At the r2SCAN+rVV10 level, the band of the symmetric C-H stretch of CH3 bonded to N (5 modes per cell) at the reacting site after the step Hf(NMe2)4 → Hf(NMe2)3* + NMe2* on bare Ir(111) (1.0 nm² cell) (remark: the product may have lower forms) shows a d_avg of the bonds involved in the stretching mode of 1.102 Å and a Cartesian force constant of the bonded pair projected onto the bond axis of 27.2 eV/Å². According to r2SCAN, an B interstitial at the Σ11 (113)/[1-10] symmetric tilt GB in CoSi2 (fluorite structure) (Γ = 1/0.94 atoms/nm²) (remark: not checked against measurements; it's nearly two separate defects in one place; on the faces it's nearly two separate defects; the fracture surfaces are metastable; may depend strongly on the coverage; the host has moments that may be an artifact) has a ΔW_sep per solute atom (Rice-Wang), solute at the most stable site of either fracture surface, negative for embrittlement of -1.06 eV, a change in work of separation per area, solute in the most favourable surface site on either side of the fracture of -0.18 J m-2 and a free-surface segregation energy from its most stable form, which pushes one Co off its site into an interstice, in bulk CoSi2 (negative if bound) (solute at its most stable site on either fracture surface) of -1.07 eV. At the ωB97X-D3(BJ) level, gaseous SiCl2(PMe3)⁻ (doublet, in loosely held pieces, anion of: dichloro(trimethylphosphine)silicon) shows a shortest Si–Cl distance of 2.209 Å and a Si–P distance of 4.913 Å. At the B3LYP-D4/C-PCM level, the second transition state in the aqueous cleavage of the Si-C bond of Si(OH)3-CH3 (a cluster model of a low-k organosilicate) by HF2⁻ (no further explicit waters, etchant at 1 mol/L, associative path; at this point: Si-C breaks and H transfer) shows a length of the Si–C bond to the leaving group of 2.288 Å and an abs(ν_imag) of 976 cm^-1. According to r2SCAN, one oxygen atom introduced into the amorphous Ti42C17N41 structure (one simulation box, energy maximum along the lowest-barrier percolating route, surrounded by Ti at 1.88, 2.00 and 2.01 Å) (remark: a learned potential made the glass; no mode is imaginary here, as the unstable one also moves the host) has a ν_min of the three O modes (host fixed) of 241 cm^-1, an intermediate of the three vibrational eigenfrequencies of the O atom in a static host of 515 cm^-1 and a vibration frequency of the stiffest of the three oxygen modes in a static host of 620 cm^-1. At the PBEsol level, polar orthorhombic (Pca21) HfO2 with Sc on 6.25% of the cation sites and compensating vacancies on 1.56% of the O sites ((111) film at +1% biaxial strain, one quasi-random Hf30Sc2O63 cell, uniform polarization reversal with oxygen crossing the cation planes, through Pbcm) (remark: not checked against measurements) shows a ferroelectric switching barrier of 171.0 meV per formula unit, a ΔE(reversed − initial), same dopant site occupancy of -1.1 meV per formula unit and a half of the polarisation reversal 2P_s along the c-axis of 68.3 μC/cm². According to r2SCAN ΔSCF, an In atom (with a share of the trapped electrons; neighbours O at 2.12, 2.19, 2.21 and 2.49 Å; nearest metal In at 2.70 Å; 3.76 Å from the defect) at interstitial H (charge -1; as a hydroxyl; nearest metals Ga at 2.4 Å, Ga at 2.5 Å, In at 2.6 Å, Ga at 2.8 Å and In at 3.2 Å) in amorphous mixed oxide of indium, gallium and zinc in the atomic proportions 2:3:1 (remark: not checked against measurements; a learned potential made the glass; the structure isn't a minimum in HSE06; metals trap two of the electrons, and in HSE06 such forms are almost never as stable as charge +1; without the cell's charged background, about 0.2 eV higher per unit of positive charge) has an indium 3d core-level binding energy minus its mean value in the film without defects of -0.23 eV. At the B3LYP-D4/C-PCM with no outer waters level, [V(C4H4O6)(H2O)4]⁺ in aqueous solution (octahedral, triplet, ligand bound by 1 alcohol O and 1 carboxyl O, protonated at alcohol O and carboxyl O; ligand, in any protonation state: L-tartrate) shows a r(V–O), ligand alcohol of 1.838 Å, a length of the bond between V and the carboxyl O of the ligand of 2.015 Å, a distance from V to the nearest coordinated water oxygen of 2.064 Å and a maximum V–O(water) bond length of 2.115 Å. At the harmonic transition-state theory on RPBE//rev-vdW-DF2 level, the decomposition of SiF2N(CH3)2* into SiFN(CH3)2* and F* over Ni/Si-terminated NiSi(010) (lattice constants ordered b < a < c) shows a log10 of the rate constant of the forward reaction in s⁻¹ at 200 °C of 7.0, a log10 of the rate constant of the forward reaction in s⁻¹ at 300 °C of 8.0, a log10 of the rate constant of the forward reaction in s⁻¹ at 400 °C of 8.7 and a log10 of the reverse reaction rate per site in s⁻¹ at unit coverages and 300 °C of 3.2. According to ωB97M-V//ωB97X-D3(BJ), gaseous MgCp2(OH2) (name: aquabis(cyclopentadienyl)magnesium) has a C 2p character of the orbital vacated on vertical ionization of 98 % and an rms radius of the hole orbital for vertical ionization of 2.6 Å. According to HSE06 on r2SCAN geometries, an In atom (bonded to 5 O and 1 H; to 5 O without the defect; 1.55 Å from the defect) at an O vacancy holding one H (charge +1; as H on metal; the missing O was bonded to 1 In and 2 Ga; nearest metals In at 1.6 Å, Ga at 1.9 Å, Ga at 3.2 Å, In at 3.2 Å and Ga at 3.3 Å) in amorphous indium-gallium oxide (2:1 In:Ga) (remark: such values missed their lab check, which had only other elements; a learned potential made the glass; includes a lasting rearrangement of the glass) has a ¹¹⁵In quadrupolar coupling constant C_Q of 297 MHz. At the PW6B95-D3(BJ)//ωB97X-D3(BJ) level, the exchange reaction BBr2CH3(g) + Al(CH3)3(g) → BBr(CH3)2(g) + Al(CH3)2Br(g) (remark: not checked against measurements) shows a ΔH‡(298 K) relative to separated reactants on the singlet surface of -13.4 kJ/mol.